Task: estimate the PBE0-D3(BJ)/SMD//B3LYP-D4 with no outer waters result for the exchange reaction C6H6O + [SiO(OH)3]⁻ ⇌ H2O + [SiO(C6H5O)(OH)2]⁻ in aq. solution (ligand, in any protonation state: phenolate) (remark: not checked against measurements, and ωB97M-V/SMD's mean absolute error on binding constants is 9.3 log units).
Answer: decimal logarithm of the equilibrium constant K at 25 °C -2.8

Q: What does r²SCAN with HSE06 band edges give for the Hf_Mg defect in ordered Mg0.25Zn0.75Se (space group P-43m) (ordered alloy, chemical potentials referenced to the elemental phases) (remark: not checked against measurements)?
A: The formation energy for EF in the middle of the band gap is 0.97 eV and the ground-state defect charge for EF − EV = Eg/2 is 2 e.

Q: What does G0W0@ωB97X-D3(BJ)//ωB97X-D3(BJ) give for gaseous Y(iPr-fmd) (name: (N,N'-diisopropylformamidinato)yttrium) (remark: not checked against measurements)?
A: The binding energy of occupied level 1, counted from the highest, with levels of like energy grouped is 5.1 eV, the binding energy of occupied level 2, counted from the highest, with levels of like energy grouped is 8.4 eV, the binding energy of occupied level 3, counted from the highest, with levels of like energy grouped is 10.7 eV, the binding energy of occupied level 4, counted from the highest, with levels of like energy grouped is 11.3 eV, the binding energy of occupied level 5, counted from the highest, with levels of like energy grouped is 12.0 eV and the binding energy of occupied level 6, counted from the highest, with levels of like energy grouped is 12.5 eV.

Q: What does HISS + transition-state theory with r²SCAN prefactors give for O interstitial in an amorphous Ga-Zn mixed oxide (Ga:Zn = 1:1 by moles of metal) (average over sites) (remark: a learned potential made the glass; not checked against measurements; it may sooner change its charge at most sites; a lower hop is often missed)?
A: The log10 of the O-O bond-switching rate per second to another O pair over the lowest barrier, charge 0, T = 100 °C is -10.3, the log10 of the O-O bond-switching rate per second to another O pair over the lowest barrier, charge 0, T = 250 °C is -3.6 and the log10 of the O-O bond-switching rate per second to another O pair over the lowest barrier, charge 0, T = 400 °C is 0.1.